Calculated properties

We ran HSE06 on a LaRuFeP$_{2}$(100) slab in I$\bar{4}$m2 (9.8 Å thin film) and found that its work function is 4.26 eV. We ran PBEsol on a Sr$_{2}$As(100) slab in I4/mmm (9.5 Å thin film) and found that its work function is 2.37 eV. We ran PBEsol on the (10-10) surface of U2Ni3Al in P63/mmc (13.4 Å film) and found that its work function is 3.42 eV. We ran LDA on a thin (11$\bar{2}$0)-oriented layer of CsPtF$_{6}$ (ca. 8 Å thick, in the ordered crystal's own setting, outermost F sites occupied by Cl) and found that its work function is 6.94 eV.